Calculated properties

With r2SCAN, we obtain for FeRhIrGa (F-43m) a net magnetization of 0.99 T and a spin polarisation at the Fermi level of -42 %. Calculations on NaCeP<sub>2</sub>Se<sub>6</sub> (P2<sub>1</sub>/c) with r2SCAN+rVV10 yield a net magnetization of 0.046 T. Calculations on La<sub>2</sub>CoNi<sub>3</sub>P<sub>4</sub> (P-4m2) with r2SCAN yield a net magnetization of 0.12 T and a spin polarisation at the Fermi level of 13 %. With r2SCAN, we obtain for CsCr<sub>5</sub>Se<sub>8</sub> (C2/m) a net magnetization of 0.56 T. With r2SCAN, we obtain for ZrTiPd (Amm2) a net magnetization of 0.055 T and a spin polarisation at the Fermi level of -2 %. Calculations on Tl<sub>3</sub>VBr<sub>6</sub> (P2<sub>1</sub>/c) with r2SCAN+U+rVV10 yield a net magnetization of 0.073 T. Calculations on Ca5Si3F (I4/mcm) with r2SCAN yield a net magnetization of 0.053 T and a spin polarisation at the Fermi level of -52 %. Calculations on CrRh<sub>2</sub>Pt<sub>8</sub> (C2/m) with r2SCAN yield a net magnetization of 0.038 T and a spin polarisation at the Fermi level of -20 %. Calculations on CoNi<sub>2</sub>Pt<sub>6</sub> (P-1) with r2SCAN yield a net magnetization of 0.57 T and a spin polarisation at the Fermi level of -51 %. Calculations on PtAu<sub>2</sub>F<sub>8</sub> (P2<sub>1</sub>/c) with r2SCAN yield a net magnetization of 0.16 T. With r2SCAN, we obtain for Hf2FeIn (P4/mmm) a net magnetization of 0.15 T and a spin polarisation at the Fermi level of 36 %. Calculations on Sc<sub>2</sub>Hf (C2/m) with r2SCAN yield a net magnetization of 0.098 T and a spin polarisation at the Fermi level of 27 %. Calculations on ZrNbMn<sub>2</sub> (P4/mmm) with r2SCAN yield a net magnetization of 0.66 T and a spin polarisation at the Fermi level of -27 %. With r2SCAN, we obtain for La2Rh4GeP3 (P-4m2) a net magnetization of 0.047 T and a spin polarisation at the Fermi level of 24 %. Calculations on Hf<sub>3</sub>CoIrCuAl<sub>3</sub> (P-6) with r2SCAN yield a net magnetization of 0.038 T and a spin polarisation at the Fermi level of 14 %. With r2SCAN, we obtain for CaNb2F11 (Ibam) a net magnetization of 0.059 T and a spin polarisation at the Fermi level of 100 %.